Relaxed structures from a DFT study of Ga on In's site at the In core of the 90° Shockley partial in InP (F-43m)

They can include metastable forms and reference structures, such as a clean host or a free molecule. Learned potentials proposed many of the starting structures, and made any amorphous part.

The defect in the dipole's cell (GaIn287P288), relaxed in r2SCAN:
576
Lattice="20.4103 -20.5032 0.021 22.9027 20.5032 -0.0398 0 0 16.707" pbc="T T T"
P 11.418 -10.664 0.024
P 21.138 -7.262 0.004
P 28.303 -7.269 0.001
In 23.547 -6.399 0.001
In 30.703 -6.435 0.023
In 8.96 -6.35 0.018
P 30.782 -3.867 0.01
P 37.693 -3.933 -0.001
P 8.865 -3.792 0.014
P 23.696 -3.837 -0.002
In 3.967 -2.976 0.005
In 18.931 -2.985 0
P 19.363 -0.451 -0.006
In 1.117 0.427 0
In 8.213 0.41 0.007
P 36.877 2.937 -0.007
P 22.072 2.99 -0.01
In 17.37 3.896 -0.008
In 24.488 3.866 -0.012
P 17.438 6.439 0.003
P 24.6 6.422 -0.006
P 31.883 6.363 0.04
In 19.829 7.28 -0.005
In 27.02 7.27 0.001
In 34.307 7.256 -0.006
P 12.646 9.779 -0.017
P 19.84 9.831 0.003
P 27.057 9.832 -0.005
In 15.039 10.618 0.03
In 22.235 10.693 -0.009
In 29.476 10.694 0.008
P 22.184 13.251 -0.015
P 29.449 13.257 -0.014
In 17.39 14.021 -0.004
In 24.589 14.107 -0.021
In 19.639 17.493 -0.031
P 3.545 -0.437 0.059
In 31.866 3.784 0.114
P 15.005 13.168 0.087
In 14.561 0.583 0.196
In 33.185 -3.089 0.289
P 33.933 -0.617 0.903
In 12.048 0.588 1.399
P 36.007 -0.629 1.744
P 12.743 -3.697 1.91
In 12.67 -6.278 2.024
P 30.051 -0.499 2.007
In 25.386 0.446 1.993
In 40.852 0.45 2.038
P 11.418 3.024 1.991
In 6.754 3.894 2.028
In 13.779 3.931 2.041
In 9.069 7.263 2.015
In 23.227 17.512 2.049
P 22.846 20.058 2.044
P 17.624 -17.505 2.089
In 20.036 -16.648 2.094
P 19.912 -14.094 2.093
P 27.082 -14.063 2.062
In 15.03 -13.261 2.099
In 22.319 -13.241 2.09
P 15.035 -10.682 2.095
P 22.285 -10.684 2.088
P 29.45 -10.695 2.07
In 31.858 -9.908 2.085
In 10.216 -9.756 2.116
In 17.464 -9.822 2.096
In 24.685 -9.822 2.087
P 31.845 -7.368 2.091
P 17.517 -7.255 2.102
P 24.721 -7.266 2.087
P 10.233 -7.169 2.104
In 19.944 -6.403 2.094
In 27.121 -6.425 2.085
P 27.228 -3.865 2.077
P 5.228 -3.811 2.105
P 20.099 -3.843 2.1
In 36.515 -3.143 2.103
In 22.523 -2.967 2.082
In 29.623 -3.041 2.094
In 7.652 -2.909 2.141
In 15.274 -2.927 2.058
P 15.906 -0.444 2.127
P 22.944 -0.426 2.062
In 4.806 0.43 2.121
In 18.277 0.425 2.111
P 4.391 2.974 2.068
P 18.503 2.982 2.081
P 25.708 2.993 2.064
In 35.545 3.724 2.081
In 28.162 3.826 2.074
In 20.895 3.853 2.083
P 35.507 6.321 2.07
P 21.004 6.411 2.085
P 28.243 6.394 2.082
P 13.837 6.466 2.078
In 30.677 7.244 2.132
In 16.241 7.257 2.092
In 23.404 7.281 2.084
P 16.244 9.804 2.115
P 23.437 9.841 2.082
P 30.707 9.826 2.097
In 18.634 10.659 2.093
In 25.848 10.701 2.082
P 18.585 13.213 2.094
P 25.815 13.263 2.072
In 20.971 14.085 2.076
In 28.231 14.132 2.077
P 20.839 16.642 2.058
In 34.225 -6.545 2.222
P 7.27 -0.368 2.235
P 33.034 2.885 2.252
P 34.167 -4.005 2.409
In 32.353 0.416 2.652
P 12.292 -0.41 3.817
In 28.829 0.428 4.04
In 37.089 0.429 3.993
P 13.857 -7.171 4.148
In 11.642 -2.877 4.081
P 26.444 -0.44 4.133
P 39.57 -0.436 4.058
In 1.145 0.433 4.147
P 14.917 2.97 4.116
P 7.873 3.102 4.138
In 39.29 3.842 4.131
In 10.265 3.93 4.094
P 10.257 6.473 4.111
P 24.441 16.651 4.142
In 19.64 17.527 4.134
P 21.229 -17.52 4.18
In 23.63 -16.662 4.181
P 16.275 -14.1 4.182
P 23.507 -14.108 4.177
In 25.902 -13.253 4.169
In 18.698 -13.245 4.18
P 11.42 -10.674 4.196
P 18.676 -10.685 4.179
P 25.855 -10.701 4.172
In 28.253 -9.88 4.162
In 13.832 -9.756 4.172
In 21.091 -9.831 4.177
P 21.14 -7.272 4.177
P 28.251 -7.337 4.172
In 30.662 -6.597 4.186
In 16.31 -6.36 4.184
In 23.545 -6.404 4.173
In 9.031 -6.233 4.196
P 30.643 -4.072 4.166
P 37.705 -3.904 4.205
P 16.428 -3.797 4.191
P 23.687 -3.847 4.169
P 9.066 -3.629 4.201
In 3.943 -2.988 4.184
In 18.896 -2.964 4.18
In 26.092 -2.987 4.163
P 3.552 -0.444 4.167
P 19.354 -0.432 4.243
In 14.691 0.398 4.189
In 21.785 0.436 4.181
P 29.356 2.948 4.185
P 22.083 2.988 4.166
P 36.85 2.972 4.15
In 17.305 3.828 4.161
In 24.501 3.857 4.156
P 17.406 6.387 4.179
P 24.615 6.42 4.165
P 31.879 6.355 4.244
In 19.801 7.248 4.172
In 34.31 7.242 4.164
In 12.653 7.282 4.165
In 27.034 7.282 4.167
P 12.641 9.823 4.173
P 19.828 9.805 4.177
P 27.08 9.851 4.165
In 15.05 10.61 4.211
In 22.223 10.677 4.171
In 29.502 10.736 4.176
P 22.176 13.235 4.164
P 29.51 13.317 4.16
In 17.394 14.042 4.189
In 24.578 14.095 4.158
In 31.85 3.775 4.334
P 15.027 13.151 4.264
In 8.358 0.585 4.388
In 32.928 -3.127 4.489
P 32.254 -0.636 5.128
In 10.846 0.59 5.651
P 30.175 -0.633 5.95
P 36.124 -0.501 6.137
In 40.828 0.434 6.148
In 29.585 -3.128 6.239
In 25.354 0.46 6.249
P 11.43 3.04 6.162
In 13.82 3.855 6.22
In 28.127 3.856 6.246
P 13.835 6.411 6.237
In 9.066 7.273 6.212
P 25.803 13.243 6.244
In 20.974 14.095 6.249
In 28.218 14.107 6.242
P 20.837 16.655 6.226
In 23.226 17.525 6.228
P 22.862 20.076 6.195
P 17.602 -17.516 6.262
In 20.022 -16.662 6.267
P 19.903 -14.104 6.27
P 27.082 -14.068 6.271
In 22.313 -13.253 6.268
In 15.07 -13.212 6.27
P 22.279 -10.693 6.267
P 29.45 -10.683 6.256
P 15.049 -10.644 6.259
In 31.854 -9.881 6.286
In 10.217 -9.76 6.283
In 17.478 -9.81 6.265
In 24.678 -9.833 6.259
P 17.528 -7.251 6.259
P 24.709 -7.278 6.263
P 31.845 -7.34 6.299
P 10.231 -7.174 6.281
In 27.112 -6.456 6.264
In 19.953 -6.402 6.263
In 12.669 -6.29 6.264
P 27.193 -3.901 6.262
P 5.203 -3.844 6.264
P 20.103 -3.846 6.258
P 12.736 -3.707 6.268
In 22.527 -2.976 6.259
In 36.508 -3.05 6.276
In 7.615 -2.922 6.268
In 15.242 -2.908 6.302
P 6.993 -0.436 6.322
P 22.947 -0.437 6.268
In 4.626 0.423 6.299
In 18.096 0.431 6.312
P 4.381 2.981 6.256
P 18.476 2.975 6.256
P 25.687 3.004 6.255
In 20.883 3.838 6.25
In 35.638 3.848 6.279
In 6.755 3.885 6.254
P 20.997 6.399 6.258
P 28.232 6.416 6.264
P 35.556 6.409 6.255
In 16.229 7.243 6.27
In 23.401 7.266 6.252
In 30.663 7.27 6.308
P 16.242 9.793 6.297
P 23.433 9.827 6.256
P 30.701 9.843 6.272
In 18.635 10.646 6.266
In 25.844 10.683 6.253
P 18.595 13.199 6.266
In 34.237 -6.532 6.367
P 15.628 -0.369 6.425
P 33.219 2.942 6.432
P 34.192 -3.987 6.486
In 33.845 0.465 6.823
P 10.585 -0.421 8.039
In 29.128 0.436 8.192
In 37.362 0.405 8.169
In 25.897 -13.207 8.347
P 25.874 -10.656 8.35
In 28.28 -9.828 8.346
P 13.887 -7.21 8.338
P 16.48 -3.837 8.347
P 23.696 -3.838 8.349
In 26.103 -2.962 8.343
In 11.272 -2.889 8.263
P 39.749 -0.453 8.279
P 26.642 -0.433 8.261
In 21.752 0.44 8.333
P 36.878 2.938 8.346
P 7.931 2.978 8.317
P 22.066 2.988 8.344
P 29.391 2.977 8.312
P 14.991 3.096 8.336
In 10.287 3.896 8.258
In 24.483 3.865 8.341
In 39.292 3.856 8.324
P 10.253 6.443 8.295
P 24.598 6.42 8.348
In 12.655 7.247 8.323
In 19.829 7.279 8.349
In 34.307 7.258 8.348
P 12.648 9.789 8.338
P 27.054 9.829 8.349
In 22.236 10.693 8.345
P 22.185 13.252 8.339
P 29.443 13.252 8.34
In 17.392 14.024 8.35
In 24.59 14.107 8.333
P 24.458 16.664 8.316
In 19.64 17.494 8.322
P 21.22 -17.522 8.358
In 23.619 -16.66 8.362
P 16.279 -14.087 8.361
P 23.512 -14.1 8.357
In 18.701 -13.236 8.36
P 11.417 -10.661 8.377
P 18.675 -10.675 8.357
In 13.84 -9.783 8.357
In 21.091 -9.823 8.355
P 21.138 -7.262 8.355
P 28.305 -7.271 8.355
In 8.953 -6.357 8.372
In 16.332 -6.39 8.352
In 23.548 -6.4 8.353
In 30.704 -6.436 8.376
P 30.783 -3.868 8.363
P 37.694 -3.93 8.353
P 8.855 -3.803 8.374
In 3.968 -2.974 8.362
In 18.926 -2.984 8.353
P 3.551 -0.435 8.433
P 19.343 -0.448 8.352
In 1.122 0.428 8.362
In 8.191 0.401 8.396
In 17.368 3.893 8.35
P 17.439 6.438 8.357
P 31.884 6.364 8.393
In 27.018 7.268 8.354
P 19.841 9.831 8.357
In 15.042 10.624 8.385
In 29.473 10.689 8.362
P 15.007 13.173 8.441
In 31.866 3.784 8.467
In 33.185 -3.089 8.642
In 14.52 0.586 8.578
P 33.934 -0.616 9.256
In 12.029 0.608 9.87
P 36.007 -0.629 10.096
P 12.743 -3.677 10.305
In 25.386 0.446 10.344
P 17.623 -17.505 10.442
In 20.036 -16.647 10.447
P 19.912 -14.093 10.445
P 27.084 -14.067 10.421
In 22.319 -13.241 10.442
P 15.036 -10.681 10.446
P 22.286 -10.684 10.44
P 29.45 -10.689 10.431
In 31.859 -9.906 10.441
In 17.464 -9.822 10.448
In 24.685 -9.822 10.44
P 31.845 -7.366 10.447
P 24.722 -7.267 10.439
In 19.945 -6.404 10.446
In 27.122 -6.425 10.438
In 12.669 -6.265 10.396
P 27.229 -3.865 10.429
P 20.101 -3.844 10.45
In 22.525 -2.968 10.433
In 29.624 -3.041 10.448
In 15.28 -2.928 10.418
P 30.052 -0.499 10.36
P 22.944 -0.427 10.41
In 40.849 0.45 10.392
P 4.395 2.974 10.424
P 18.5 2.979 10.439
P 25.708 2.993 10.416
P 11.418 3.061 10.354
In 35.545 3.724 10.434
In 28.162 3.827 10.426
In 6.76 3.888 10.383
In 13.784 3.947 10.398
In 20.893 3.851 10.438
P 35.507 6.322 10.423
P 21.002 6.409 10.44
P 28.244 6.394 10.436
P 13.84 6.479 10.433
In 9.068 7.269 10.384
In 16.245 7.262 10.446
In 23.402 7.28 10.439
P 23.437 9.84 10.436
In 18.636 10.661 10.447
In 25.848 10.702 10.436
P 18.586 13.214 10.448
P 25.815 13.264 10.426
In 20.972 14.086 10.43
In 28.232 14.135 10.431
P 20.839 16.642 10.411
In 23.227 17.512 10.403
P 22.842 20.058 10.399
In 15.03 -13.261 10.451
In 10.217 -9.753 10.471
P 17.518 -7.256 10.452
P 10.234 -7.166 10.459
P 5.23 -3.807 10.461
In 36.515 -3.143 10.456
In 7.652 -2.896 10.5
P 15.878 -0.44 10.502
In 4.82 0.43 10.499
In 18.257 0.422 10.475
In 30.677 7.245 10.486
P 16.246 9.807 10.468
P 30.708 9.826 10.45
In 34.226 -6.543 10.576
P 7.289 -0.354 10.647
P 33.034 2.886 10.605
P 34.167 -4.004 10.763
In 32.354 0.417 11.005
P 12.212 -0.327 12.329
In 37.086 0.428 12.346
P 39.566 -0.437 12.41
In 28.831 0.429 12.392
P 21.228 -17.518 12.533
In 23.629 -16.66 12.533
P 16.275 -14.102 12.533
P 23.505 -14.106 12.531
In 25.9 -13.252 12.522
In 18.697 -13.246 12.532
P 11.421 -10.674 12.55
P 18.677 -10.686 12.531
P 25.853 -10.699 12.526
In 28.251 -9.876 12.521
In 13.834 -9.761 12.525
In 21.091 -9.831 12.529
P 21.141 -7.272 12.529
P 28.249 -7.334 12.528
P 13.863 -7.176 12.504
In 30.661 -6.596 12.541
In 16.315 -6.365 12.538
In 23.546 -6.403 12.525
In 9.033 -6.231 12.55
P 30.642 -4.072 12.52
P 16.438 -3.804 12.544
P 23.688 -3.846 12.521
In 3.941 -2.988 12.538
In 18.904 -2.967 12.533
In 26.092 -2.987 12.515
In 11.625 -2.829 12.464
P 3.542 -0.446 12.524
P 26.446 -0.439 12.483
In 1.138 0.435 12.502
In 21.792 0.436 12.531
P 29.357 2.949 12.537
P 14.915 2.969 12.47
P 22.086 2.988 12.519
P 36.849 2.972 12.503
P 7.878 3.095 12.496
In 17.304 3.827 12.519
In 39.289 3.841 12.484
In 10.266 3.924 12.464
In 24.503 3.858 12.508
P 17.404 6.386 12.533
P 24.616 6.42 12.519
P 10.26 6.467 12.476
In 19.799 7.247 12.527
In 34.31 7.242 12.518
In 12.653 7.282 12.524
In 27.035 7.283 12.52
P 12.641 9.822 12.529
P 19.827 9.803 12.531
P 27.081 9.853 12.519
In 22.222 10.676 12.525
In 29.503 10.738 12.529
P 22.175 13.234 12.518
P 29.512 13.319 12.513
In 17.394 14.041 12.542
In 24.578 14.095 12.512
P 24.439 16.65 12.496
In 19.639 17.526 12.487
P 37.704 -3.905 12.558
P 9.065 -3.627 12.557
P 19.364 -0.436 12.59
In 14.662 0.402 12.571
P 31.88 6.355 12.598
In 15.049 10.609 12.565
P 15.027 13.149 12.618
In 31.85 3.775 12.687
In 32.928 -3.127 12.843
In 8.446 0.601 12.804
P 32.254 -0.636 13.482
Ga 10.832 0.633 14.005
P 30.175 -0.632 14.304
P 36.123 -0.502 14.491
In 40.822 0.433 14.501
P 11.404 2.918 14.498
P 22.853 20.074 14.546
P 17.6 -17.517 14.615
In 20.019 -16.661 14.62
P 19.901 -14.103 14.623
P 27.079 -14.064 14.624
In 22.31 -13.251 14.621
In 15.072 -13.218 14.622
P 15.052 -10.651 14.61
P 22.276 -10.692 14.621
P 29.45 -10.685 14.613
In 31.853 -9.883 14.642
In 10.218 -9.76 14.637
In 17.48 -9.813 14.618
In 24.676 -9.831 14.612
P 17.532 -7.255 14.612
P 24.707 -7.276 14.617
P 10.234 -7.174 14.634
In 27.109 -6.453 14.618
In 19.956 -6.404 14.616
In 12.674 -6.294 14.616
P 27.192 -3.898 14.616
P 5.202 -3.844 14.617
P 20.108 -3.849 14.612
P 12.752 -3.712 14.61
In 29.584 -3.127 14.593
In 36.507 -3.051 14.63
In 22.531 -2.976 14.613
In 7.613 -2.921 14.619
P 22.954 -0.437 14.617
In 4.633 0.429 14.641
In 25.36 0.461 14.601
P 4.381 2.985 14.608
P 18.483 2.975 14.608
P 25.69 3.005 14.608
In 13.787 3.814 14.572
In 20.888 3.839 14.603
In 35.638 3.847 14.633
In 6.755 3.89 14.604
In 28.129 3.858 14.599
P 13.819 6.379 14.591
P 20.999 6.4 14.612
P 28.233 6.417 14.617
P 35.556 6.407 14.608
In 16.214 7.225 14.623
In 9.065 7.271 14.571
In 23.402 7.267 14.606
P 23.434 9.827 14.61
P 30.703 9.844 14.625
In 18.627 10.639 14.619
In 25.845 10.684 14.607
P 18.591 13.193 14.62
P 25.804 13.244 14.598
In 20.97 14.091 14.602
In 28.219 14.107 14.595
P 20.834 16.651 14.579
In 23.223 17.523 14.581
P 31.845 -7.341 14.653
In 34.236 -6.534 14.722
In 15.256 -2.913 14.654
P 6.999 -0.437 14.662
In 18.121 0.43 14.661
In 30.664 7.271 14.662
P 16.235 9.779 14.65
P 34.191 -3.989 14.84
P 15.663 -0.378 14.769
P 33.218 2.941 14.786
In 33.844 0.465 15.177
P 10.602 -0.381 16.22
In 29.128 0.436 16.547
In 37.361 0.404 16.524
In 11.276 -2.861 16.57
P 39.747 -0.454 16.634
P 26.642 -0.432 16.616
In 10.291 3.857 16.595
P 10.257 6.411 16.639
P 21.218 -17.522 16.71
In 23.616 -16.659 16.713
P 16.278 -14.089 16.716
P 23.509 -14.099 16.709
In 18.701 -13.237 16.715
In 25.893 -13.203 16.698
P 18.675 -10.676 16.713
P 25.872 -10.653 16.702
In 13.843 -9.793 16.707
In 21.09 -9.823 16.71
In 28.277 -9.825 16.698
P 13.895 -7.223 16.682
In 16.336 -6.394 16.705
P 16.487 -3.841 16.702
In 26.102 -2.961 16.698
In 21.766 0.441 16.685
P 7.922 2.98 16.67
P 29.391 2.978 16.666
P 14.995 3.098 16.683
In 39.292 3.855 16.678
In 12.652 7.235 16.675
P 24.457 16.663 16.669
